Formula & Symmetry & System & Functional & Remark & Minimum Ag–N interatomic distance in charge state +1 [angstrom] & off-centre displacement of the Ag atom at charge +1 [angstrom] & Minimum Ag–N interatomic distance in charge state 0 [angstrom] & off-centre displacement of the Ag atom at charge 0 [angstrom] \\
\hline
ordered In$_{0.125}$Al$_{0.875}$N & #8 & silver substitutional on aluminum ($\mathrm{Ag_{Al}}$), atomically ordered alloy, substitution at the 2a Wyckoff site, 4 neighbouring N atoms, average site–N distance 1.91 Å & r2SCAN & this charge state isn't settled & 2.15 & 0.03 & 2.17 & 0.01 \\